First-principles data

Calculations on an O atom (bonded to 2 In and 2 Zn; 3.43 Å from the defect) at interstitial H (charge +1; as a hydroxyl; nearest metals Zn at 2.5 Å, Zn at 2.6 Å, Zn at 2.6 Å, In at 2.7 Å and In at 3.2 Å) in InGaZnO4 (amorphous, low density, 5.24 g/cm³) with LAK on r²SCAN geometries (remark: such values missed their lab check; a learned potential made the glass; includes a lasting rearrangement of the glass) yield a quadrupole coupling C_Q of ¹⁷O of 1.19 MHz.